Formula & Symmetry & Functional & Average QTAIM charge of Ca [e] & Average QTAIM charge of La [e] & Average QTAIM charge of Ni [e] & Average QTAIM charge of Al [e] \\
\hline
CaLa2Ni4Al2 & C2/m & r2SCAN & 1.36 & 1.17 & -1.43 & 1.00 \\